We ran r2SCAN+rVV10 on a 4-atom palladium cluster on oxygen-covered W(110) (1/2 monolayer, three-fold hollows, 2×1) (remark: this method missed its lab check; reactions weren't searched for, so a lower one may exist) and found that its energy of the configuration with broken surface bonds relative to the lowest-energy intact one is -1.65 eV.
We ran r2SCAN+rVV10 on a Rh cluster of 2 atoms on the Si(111) surface, each top Si site bearing a single CH<sub>3</sub> (remark: this method missed its lab check; reactions weren't searched for, so a lower one may exist) and found that its energy of the configuration with broken surface bonds relative to the lowest-energy intact one is 1.69 eV.
When a 3-atom Mo cluster on β-Si3N4(10-10) with 4.5 NH2 and 4.5 NH per nm² is calculated with r2SCAN+rVV10 (remark: this method missed its lab check; reactions weren't searched for, so a lower one may exist), the energy of the configuration with broken surface bonds relative to the lowest-energy intact one is -1.46 eV.
When Cu_5 on NH-terminated TiN(111), NH filling every site of the next N layer is calculated with r2SCAN+rVV10 (remark: an idealized termination; this method missed its lab check; reactions weren't searched for, so a lower one may exist), the energy of the configuration with broken surface bonds relative to the lowest-energy intact one is -1.42 eV.